Computed values

| compound | symmetry | case | method | result |
|---|---|---|---|---|
| ordered In₀.₂₅Al₀.₇₅P | No. 215 | substitutional Cu impurity at the In site (Cu_In), ordered alloy | DFT-r2SCAN | Bader charge of the Cu atom (defect charge -1) 0.37 e; Bader charge of the Cu atom (defect charge -2) 0.27 e |
| rhombohedral dibismuth triselenide | - | substitutional Cu impurity at the Bi site (Cu_Bi) | r2SCAN+rVV10 | Bader charge of the Cu atom (defect charge -2) 0.41 e |